Computed values

gaseous Mg(NMe2), name: (dimethylamido)magnesium by binary-encounter-Bethe (BEB) theory on G0W0 levels//ωB97X-D3(BJ) (remark: not checked against measurements) → total electron-impact ionization cross section Q_ion(50 eV) 12.6 Å², total electron-impact ionization cross section Q_ion(70 eV) 12.7 Å², total electron-impact ionization cross section Q_ion(100 eV) 11.9 Å², total electron-impact ionization cross section Q_ion(200 eV) 9.07 Å², total electron-impact ionization cross section Q_ion(500 eV) 5.16 Å², total electron-impact ionization cross section Q_ion(1000 eV) 3.08 Å²
gaseous HfCl2(NH3), name: amminedichlorohafnium by binary-encounter-Bethe (BEB) theory on G0W0 levels//ωB97X-D3(BJ) (remark: not checked against measurements; spin-contaminated) → total electron-impact ionization cross section Q_ion(50 eV) 16.2 Å², total electron-impact ionization cross section Q_ion(70 eV) 16.4 Å², total electron-impact ionization cross section Q_ion(100 eV) 15.4 Å², total electron-impact ionization cross section Q_ion(200 eV) 11.7 Å², total electron-impact ionization cross section Q_ion(500 eV) 6.69 Å², total electron-impact ionization cross section Q_ion(1000 eV) 4.00 Å²
gaseous Ru(NMe2)2, name: bis(dimethylamido)ruthenium by binary-encounter-Bethe (BEB) theory on G0W0 levels//ωB97X-D3(BJ) (remark: not checked against measurements) → total electron-impact ionization cross section Q_ion(50 eV) 25.0 Å², total electron-impact ionization cross section Q_ion(70 eV) 26.1 Å², total electron-impact ionization cross section Q_ion(100 eV) 25.2 Å², total electron-impact ionization cross section Q_ion(200 eV) 19.9 Å², total electron-impact ionization cross section Q_ion(500 eV) 11.7 Å², total electron-impact ionization cross section Q_ion(1000 eV) 7.06 Å²
gaseous GaMe(NMe2)2, name: bis(dimethylamido)(methyl)gallium by binary-encounter-Bethe (BEB) theory on G0W0 levels//ωB97X-D3(BJ) (remark: not checked against measurements) → total electron-impact ionization cross section Q_ion(50 eV) 22.6 Å², total electron-impact ionization cross section Q_ion(70 eV) 23.9 Å², total electron-impact ionization cross section Q_ion(100 eV) 23.3 Å², total electron-impact ionization cross section Q_ion(200 eV) 18.6 Å², total electron-impact ionization cross section Q_ion(500 eV) 11.2 Å², total electron-impact ionization cross section Q_ion(1000 eV) 6.87 Å²
gaseous FeH(CO)3, name: tricarbonylhydridoiron by binary-encounter-Bethe (BEB) theory on G0W0 levels//ωB97X-D3(BJ) (remark: not checked against measurements) → total electron-impact ionization cross section Q_ion(50 eV) 11.8 Å², total electron-impact ionization cross section Q_ion(70 eV) 13.2 Å², total electron-impact ionization cross section Q_ion(100 eV) 13.7 Å², total electron-impact ionization cross section Q_ion(200 eV) 12.0 Å², total electron-impact ionization cross section Q_ion(500 eV) 7.74 Å², total electron-impact ionization cross section Q_ion(1000 eV) 4.89 Å²
gaseous InMe(iBu), name: isobutyl(methyl)indium by binary-encounter-Bethe (BEB) theory on G0W0 levels//ωB97X-D3(BJ) (remark: not checked against measurements) → total electron-impact ionization cross section Q_ion(50 eV) 19.6 Å², total electron-impact ionization cross section Q_ion(70 eV) 20.4 Å², total electron-impact ionization cross section Q_ion(100 eV) 19.7 Å², total electron-impact ionization cross section Q_ion(200 eV) 15.5 Å², total electron-impact ionization cross section Q_ion(500 eV) 9.16 Å², total electron-impact ionization cross section Q_ion(1000 eV) 5.58 Å²
gaseous ZnEt(NEtMe), name: ethyl(ethylmethylamido)zinc by binary-encounter-Bethe (BEB) theory on G0W0 levels//ωB97X-D3(BJ) (remark: not checked against measurements) → total electron-impact ionization cross section Q_ion(50 eV) 19.1 Å², total electron-impact ionization cross section Q_ion(70 eV) 20.4 Å², total electron-impact ionization cross section Q_ion(100 eV) 20.1 Å², total electron-impact ionization cross section Q_ion(200 eV) 16.5 Å², total electron-impact ionization cross section Q_ion(500 eV) 10.1 Å², total electron-impact ionization cross section Q_ion(1000 eV) 6.29 Å²
gaseous SiMe2(NHSiMe3), name: dimethyl(trimethylsilylamido)silicon by binary-encounter-Bethe (BEB) theory on G0W0 levels//ωB97X-D3(BJ) (remark: not checked against measurements) → total electron-impact ionization cross section Q_ion(50 eV) 25.0 Å², total electron-impact ionization cross section Q_ion(70 eV) 25.9 Å², total electron-impact ionization cross section Q_ion(100 eV) 24.7 Å², total electron-impact ionization cross section Q_ion(200 eV) 19.0 Å², total electron-impact ionization cross section Q_ion(500 eV) 10.9 Å², total electron-impact ionization cross section Q_ion(1000 eV) 6.53 Å²
gaseous CoCp(CO)(NH3), name: ammine(carbonyl)(cyclopentadienyl)cobalt by binary-encounter-Bethe (BEB) theory on G0W0 levels//ωB97X-D3(BJ) (remark: not checked against measurements; a ground state's spin is unsure) → total electron-impact ionization cross section Q_ion(50 eV) 21.6 Å², total electron-impact ionization cross section Q_ion(70 eV) 23.3 Å², total electron-impact ionization cross section Q_ion(100 eV) 23.3 Å², total electron-impact ionization cross section Q_ion(200 eV) 19.5 Å², total electron-impact ionization cross section Q_ion(500 eV) 12.1 Å², total electron-impact ionization cross section Q_ion(1000 eV) 7.54 Å²
gaseous WF2(NH2), name: amidodifluorotungsten by binary-encounter-Bethe (BEB) theory on G0W0 levels//ωB97X-D3(BJ) (remark: not checked against measurements; a ground state's spin is unsure) → total electron-impact ionization cross section Q_ion(50 eV) 9.96 Å², total electron-impact ionization cross section Q_ion(70 eV) 10.7 Å², total electron-impact ionization cross section Q_ion(100 eV) 10.7 Å², total electron-impact ionization cross section Q_ion(200 eV) 8.94 Å², total electron-impact ionization cross section Q_ion(500 eV) 5.52 Å², total electron-impact ionization cross section Q_ion(1000 eV) 3.42 Å²
gaseous Hf(NMe2)(OEt), name: (dimethylamido)(ethoxo)hafnium by binary-encounter-Bethe (BEB) theory on G0W0 levels//ωB97X-D3(BJ) (remark: not checked against measurements) → total electron-impact ionization cross section Q_ion(50 eV) 21.7 Å², total electron-impact ionization cross section Q_ion(70 eV) 22.5 Å², total electron-impact ionization cross section Q_ion(100 eV) 21.6 Å², total electron-impact ionization cross section Q_ion(200 eV) 16.9 Å², total electron-impact ionization cross section Q_ion(500 eV) 9.86 Å², total electron-impact ionization cross section Q_ion(1000 eV) 5.96 Å²
gaseous HfCl2(OEt), name: dichloro(ethoxo)hafnium by binary-encounter-Bethe (BEB) theory on G0W0 levels//ωB97X-D3(BJ) (remark: not checked against measurements) → total electron-impact ionization cross section Q_ion(50 eV) 18.0 Å², total electron-impact ionization cross section Q_ion(70 eV) 18.9 Å², total electron-impact ionization cross section Q_ion(100 eV) 18.2 Å², total electron-impact ionization cross section Q_ion(200 eV) 14.4 Å², total electron-impact ionization cross section Q_ion(500 eV) 8.37 Å², total electron-impact ionization cross section Q_ion(1000 eV) 5.06 Å²
gaseous HfCl3(NH3), name: amminetrichlorohafnium by binary-encounter-Bethe (BEB) theory on G0W0 levels//ωB97X-D3(BJ) (remark: not checked against measurements) → total electron-impact ionization cross section Q_ion(50 eV) 18.1 Å², total electron-impact ionization cross section Q_ion(70 eV) 18.6 Å², total electron-impact ionization cross section Q_ion(100 eV) 17.7 Å², total electron-impact ionization cross section Q_ion(200 eV) 13.7 Å², total electron-impact ionization cross section Q_ion(500 eV) 7.83 Å², total electron-impact ionization cross section Q_ion(1000 eV) 4.70 Å²
gaseous MnCp(CO)2(OH2), name: aquadicarbonyl(cyclopentadienyl)manganese by binary-encounter-Bethe (BEB) theory on Hartree-Fock orbitals with an ωB97M-V threshold (remark: not checked against measurements) → total electron-impact ionization cross section Q_ion(50 eV) 19.5 Å², total electron-impact ionization cross section Q_ion(70 eV) 21.5 Å², total electron-impact ionization cross section Q_ion(100 eV) 21.7 Å², total electron-impact ionization cross section Q_ion(200 eV) 18.4 Å², total electron-impact ionization cross section Q_ion(500 eV) 11.4 Å², total electron-impact ionization cross section Q_ion(1000 eV) 7.06 Å²
gaseous Ga(Me-amd), name: (N,N'-dimethylacetamidinato)gallium by binary-encounter-Bethe (BEB) theory on G0W0 levels//ωB97X-D3(BJ) (remark: not checked against measurements) → total electron-impact ionization cross section Q_ion(50 eV) 18.5 Å², total electron-impact ionization cross section Q_ion(70 eV) 19.4 Å², total electron-impact ionization cross section Q_ion(100 eV) 18.9 Å², total electron-impact ionization cross section Q_ion(200 eV) 15.2 Å², total electron-impact ionization cross section Q_ion(500 eV) 9.13 Å², total electron-impact ionization cross section Q_ion(1000 eV) 5.64 Å²
gaseous Ru(Me-amd)2, name: bis(N,N'-dimethylacetamidinato)ruthenium by binary-encounter-Bethe (BEB) theory on G0W0 levels//ωB97X-D3(BJ) (remark: not checked against measurements) → total electron-impact ionization cross section Q_ion(50 eV) 39.1 Å², total electron-impact ionization cross section Q_ion(70 eV) 41.0 Å², total electron-impact ionization cross section Q_ion(100 eV) 39.7 Å², total electron-impact ionization cross section Q_ion(200 eV) 31.5 Å², total electron-impact ionization cross section Q_ion(500 eV) 18.5 Å², total electron-impact ionization cross section Q_ion(1000 eV) 11.2 Å²
gaseous Si2, name: disilicon by binary-encounter-Bethe (BEB) theory on G0W0 levels//ωB97X-D3(BJ) (remark: not checked against measurements) → total electron-impact ionization cross section Q_ion(50 eV) 9.02 Å², total electron-impact ionization cross section Q_ion(70 eV) 8.45 Å², total electron-impact ionization cross section Q_ion(100 eV) 7.43 Å², total electron-impact ionization cross section Q_ion(200 eV) 5.12 Å², total electron-impact ionization cross section Q_ion(500 eV) 2.70 Å², total electron-impact ionization cross section Q_ion(1000 eV) 1.56 Å²
gaseous Mo(CO)2(NH3), name: amminedicarbonylmolybdenum by binary-encounter-Bethe (BEB) theory on G0W0 levels//ωB97X-D3(BJ) (remark: not checked against measurements; a ground state's spin is unsure) → total electron-impact ionization cross section Q_ion(50 eV) 17.9 Å², total electron-impact ionization cross section Q_ion(70 eV) 18.7 Å², total electron-impact ionization cross section Q_ion(100 eV) 18.2 Å², total electron-impact ionization cross section Q_ion(200 eV) 14.6 Å², total electron-impact ionization cross section Q_ion(500 eV) 8.66 Å², total electron-impact ionization cross section Q_ion(1000 eV) 5.28 Å²
gaseous Ir(C5Me5)(C2H4)2, name: bis(ethylene)(pentamethylcyclopentadienyl)iridium by binary-encounter-Bethe (BEB) theory on G0W0 levels//ωB97X-D3(BJ) (remark: not checked against measurements) → total electron-impact ionization cross section Q_ion(50 eV) 46.1 Å², total electron-impact ionization cross section Q_ion(70 eV) 47.9 Å², total electron-impact ionization cross section Q_ion(100 eV) 46.0 Å², total electron-impact ionization cross section Q_ion(200 eV) 35.9 Å², total electron-impact ionization cross section Q_ion(500 eV) 20.8 Å², total electron-impact ionization cross section Q_ion(1000 eV) 12.5 Å²
gaseous SiMe2Et, name: ethyldimethylsilicon by binary-encounter-Bethe (BEB) theory on G0W0 levels//ωB97X-D3(BJ) (remark: not checked against measurements) → total electron-impact ionization cross section Q_ion(50 eV) 16.0 Å², total electron-impact ionization cross section Q_ion(70 eV) 16.5 Å², total electron-impact ionization cross section Q_ion(100 eV) 15.7 Å², total electron-impact ionization cross section Q_ion(200 eV) 12.1 Å², total electron-impact ionization cross section Q_ion(500 eV) 6.88 Å², total electron-impact ionization cross section Q_ion(1000 eV) 4.12 Å²
gaseous Ta(NtBu)F, name: (tert-butylimido)fluorotantalum by binary-encounter-Bethe (BEB) theory on G0W0 levels//ωB97X-D3(BJ) (remark: not checked against measurements; spin-contaminated) → total electron-impact ionization cross section Q_ion(50 eV) 19.5 Å², total electron-impact ionization cross section Q_ion(70 eV) 20.5 Å², total electron-impact ionization cross section Q_ion(100 eV) 19.9 Å², total electron-impact ionization cross section Q_ion(200 eV) 15.9 Å², total electron-impact ionization cross section Q_ion(500 eV) 9.38 Å², total electron-impact ionization cross section Q_ion(1000 eV) 5.70 Å²
gaseous TaCl3(NMe2), name: trichloro(dimethylamido)tantalum by binary-encounter-Bethe (BEB) theory on G0W0 levels//ωB97X-D3(BJ) (remark: not checked against measurements) → total electron-impact ionization cross section Q_ion(50 eV) 22.7 Å², total electron-impact ionization cross section Q_ion(70 eV) 23.7 Å², total electron-impact ionization cross section Q_ion(100 eV) 22.7 Å², total electron-impact ionization cross section Q_ion(200 eV) 17.7 Å², total electron-impact ionization cross section Q_ion(500 eV) 10.2 Å², total electron-impact ionization cross section Q_ion(1000 eV) 6.16 Å²
gaseous Co(iPr-amd), name: (N,N'-diisopropylacetamidinato)cobalt by binary-encounter-Bethe (BEB) theory on G0W0 levels//ωB97X-D3(BJ) (remark: not checked against measurements) → total electron-impact ionization cross section Q_ion(50 eV) 31.3 Å², total electron-impact ionization cross section Q_ion(70 eV) 33.3 Å², total electron-impact ionization cross section Q_ion(100 eV) 32.7 Å², total electron-impact ionization cross section Q_ion(200 eV) 26.7 Å², total electron-impact ionization cross section Q_ion(500 eV) 16.2 Å², total electron-impact ionization cross section Q_ion(1000 eV) 9.99 Å²
gaseous AlH(SiH3), name: hydrido(silyl)aluminium by binary-encounter-Bethe (BEB) theory on G0W0 levels//ωB97X-D3(BJ) (remark: not checked against measurements) → total electron-impact ionization cross section Q_ion(50 eV) 9.43 Å², total electron-impact ionization cross section Q_ion(70 eV) 9.10 Å², total electron-impact ionization cross section Q_ion(100 eV) 8.18 Å², total electron-impact ionization cross section Q_ion(200 eV) 5.79 Å², total electron-impact ionization cross section Q_ion(500 eV) 3.11 Å², total electron-impact ionization cross section Q_ion(1000 eV) 1.82 Å²